compound, system, functional, remark, result
anatase TiO2 with 6 Ti replaced by Ge in a supercell of 8 formula units, "one quasi-random cell, stress-free, space group C2/m, the ideal anatase cell's axes a ≤ b, single domain at 0 K and fixed strain", LDA, the same calculation in r2SCAN+rVV10 missed its lab check, effective dielectric constant along the b axis over a ±1 MV/cm field range 16.2; change in polarization along b on applying 1 MV/cm 1.34 μC/cm2; stored energy density at 1 MV/cm along the b axis 0.67 J/cm³
perovskite phase of SrTiO3, "(111) film at -1% biaxial strain, space group P1, pseudocubic axes a ≤ b ≤ c, single domain at 0 K and fixed strain", GGA-PBEsol, "the same calculation in r2SCAN+rVV10 missed its lab check; functionals disagree on whether it's polar; the soft mode is very sensitive to the pseudopotentials; seems to include a switch that may be irreversible; the cell is polar, so this may be a frozen ferroelectric's response; its symmetry isn't settled; omits the quantum motion that keeps real SrTiO3 non-polar", "effective dielectric constant perpendicular to the film plane over a ±1 MV/cm field range 282; induced polarization along the film normal at E = 1 MV/cm (stiffer bias polarity) 17.49 μC/cm2; stored energy density U (E = 1 MV/cm, out of plane, stiffer polarity) 6.13 J/cm³"